Ti4HfN5 [C2/m, no. 12], oxygen substitutional on nitrogen (ON) (next to 2 Hf and 4 Ti), 1/15 substitution by SevenNet-0 (machine-learned potential) → energy of substitution -1.48 eV